First-principles data

## cubic manganese (space group Fm-3m, cubic), (110) surface, t_film = 8.7 Å
WC results
remark: doubtful
work function: 4.43 eV
observed: Mn (I-43m): work function = 3.95 eV (mean of literature values)

## SbGaSe2Te (space group C2/m), sheet, 1 layer
r²SCAN+rVV10 results
work function: 5.42 eV

## Sc3CoC4 (space group Immm), (100) surface, 3.4 Å film
DFT (r2SCAN) results
work function: 3.28 eV

## tetragonal thorium rhodium silicide ThRhSi3 (space group I4mm, tetragonal), (100) surface, t_film = 6.4 Å
DFT (PBEsol) results
work function: 3.96 eV

## TiTaSi4 (space group Amm2), (010) surface, 7.1 Å film
DFT (PBE) results
work function: 4.76 eV

## L10 titanium aluminide, (110) surface, t_film = 12.0 Å
DFT-LDA results
work function: 4.20 eV

## HfTi2, (100) film, about 7 Å thick ({111} on the underlying cubic axes)
DFT (r2SCAN) results
work function: 4.55 eV

## B2 rhodium aluminide, (110) surface, t_film = 8.5 Å
optB86b-vdW results
work function: 5.00 eV